Simulation summary

* Ir (No. 225), brittle cleavage on a (111) plane containing an interstitial hydrogen layer, 7.82 H atoms/nm² (1 per 2 primitive surface cells), charge-neutral supercell, cleaved between atomic layers 2.22 Å apart: RPBE on rescaled r2SCAN geometries change in the relaxed work of separation per H atom (its segregation energy from the crystal to the new surface, negative if it embrittles) -1.46 eV, relative change in the relaxed work of separation (from the pure crystal's) -43.2 %